Calculated properties

a collision-limit estimate on PBE0-D3(BJ) gives the gas-phase reaction MoFCl4 → MoFCl3 + Cl (remark: not checked against measurements) a log10 of an upper bound on the high-pressure rate constant in s⁻¹ at 200 °C of -5.5, a log10 of an upper bound on the high-pressure rate constant in s⁻¹ at 300 °C of -1.6 and a log10 of an upper bound on the high-pressure rate constant in s⁻¹ at 400 °C of 1.2. a collision-limit estimate on CCSD(T)//PBE0-D3(BJ) predicts that the gas-phase reaction InH2(SMe) → InH2 + SMe (remark: not checked against measurements) has a log10 of an upper bound on the high-pressure rate constant in s⁻¹ at 200 °C of -16.0, a log10 of an upper bound on the high-pressure rate constant in s⁻¹ at 300 °C of -10.2 and a log10 of an upper bound on the high-pressure rate constant in s⁻¹ at 400 °C of -6.1. a collision-limit estimate on PBE0-D3(BJ) predicts that the gas-phase reaction HfCl3(OH) → HfCl2(OH) + Cl (remark: not checked against measurements) has a log10 of an upper bound on the high-pressure rate constant in s⁻¹ at 200 °C of -38.4, a log10 of an upper bound on the high-pressure rate constant in s⁻¹ at 300 °C of -28.8 and a log10 of an upper bound on the high-pressure rate constant in s⁻¹ at 400 °C of -22.0. a collision-limit estimate on PBE0-D3(BJ) gives the gas-phase reaction SbMe2(vinyl) → SbMe2 + vinyl (remark: not checked against measurements) a log10 of an upper bound on the high-pressure rate constant in s⁻¹ at 200 °C of -11.3, a log10 of an upper bound on the high-pressure rate constant in s⁻¹ at 300 °C of -6.1 and a log10 of an upper bound on the high-pressure rate constant in s⁻¹ at 400 °C of -2.4. a collision-limit estimate on ωB97M(2)//PBE0-D3(BJ) gives the gas-phase reaction RuBr2 → RuBr + Br (remark: not checked against measurements; spin-orbit coupling is treated only roughly) a log10 of an upper bound on the high-pressure rate constant in s⁻¹ at 200 °C of -20.9, a log10 of an upper bound on the high-pressure rate constant in s⁻¹ at 300 °C of -14.3 and a log10 of an upper bound on the high-pressure rate constant in s⁻¹ at 400 °C of -9.8. a collision-limit estimate on r2SCAN-D4//PBE0-D3(BJ) gives the gas-phase reaction TaHCl4 → TaHCl3 + Cl (remark: not checked against measurements) a log10 of an upper bound on the high-pressure rate constant in s⁻¹ at 200 °C of -26.3, a log10 of an upper bound on the high-pressure rate constant in s⁻¹ at 300 °C of -18.7 and a log10 of an upper bound on the high-pressure rate constant in s⁻¹ at 400 °C of -13.3. a collision-limit estimate on ωB97M-V//PBE0-D3(BJ) gives the gas-phase reaction Ir(thd)(CO)2 → Ir(thd)(CO) + CO (thd: 2,2,6,6-tetramethyl-3,5-heptanedionato) (remark: not checked against measurements) a log10 of an upper bound on the high-pressure rate constant in s⁻¹ at 200 °C of -11.7, a log10 of an upper bound on the high-pressure rate constant in s⁻¹ at 300 °C of -6.4 and a log10 of an upper bound on the high-pressure rate constant in s⁻¹ at 400 °C of -2.7. a collision-limit estimate on PBE0-D3(BJ) gives the gas-phase reaction [GaCl2(OiPr)]2 → 2 GaCl2(OiPr) (remark: not checked against measurements) a log10 of an upper bound on the high-pressure rate constant in s⁻¹ at 200 °C of -4.3, a log10 of an upper bound on the high-pressure rate constant in s⁻¹ at 300 °C of 0.2 and a log10 of an upper bound on the high-pressure rate constant in s⁻¹ at 400 °C of 3.3. a collision-limit estimate on CCSD(T)//PBE0-D3(BJ) predicts that the gas-phase reaction PtI → Pt + I (remark: not checked against measurements; spin-orbit coupling is treated only roughly; a ground state's spin is unsure; the program warned about an electronic state) has a log10 of an upper bound on the high-pressure rate constant in s⁻¹ at 200 °C of -9.6, a log10 of an upper bound on the high-pressure rate constant in s⁻¹ at 300 °C of -5.4 and a log10 of an upper bound on the high-pressure rate constant in s⁻¹ at 400 °C of -2.4. a collision-limit estimate on r2SCAN-D4//PBE0-D3(BJ) gives the gas-phase reaction ZnCl(OH) → Zn(OH) + Cl (remark: not checked against measurements) a log10 of an upper bound on the high-pressure rate constant in s⁻¹ at 200 °C of -31.3, a log10 of an upper bound on the high-pressure rate constant in s⁻¹ at 300 °C of -22.9 and a log10 of an upper bound on the high-pressure rate constant in s⁻¹ at 400 °C of -17.1. a collision-limit estimate on ωB97M-V//PBE0-D3(BJ) predicts that the gas-phase reaction GeH2(OH2) → GeH2 + H2O (remark: not checked against measurements) has a log10 of an upper bound on the high-pressure rate constant in s⁻¹ at 200 °C of 10.4, a log10 of an upper bound on the high-pressure rate constant in s⁻¹ at 300 °C of 11.3 and a log10 of an upper bound on the high-pressure rate constant in s⁻¹ at 400 °C of 12.0. a collision-limit estimate on PBE0-D3(BJ) gives the gas-phase reaction InCl2(SMe) → InCl2 + SMe (remark: not checked against measurements) a log10 of an upper bound on the high-pressure rate constant in s⁻¹ at 200 °C of -10.7, a log10 of an upper bound on the high-pressure rate constant in s⁻¹ at 300 °C of -5.6 and a log10 of an upper bound on the high-pressure rate constant in s⁻¹ at 400 °C of -2.0.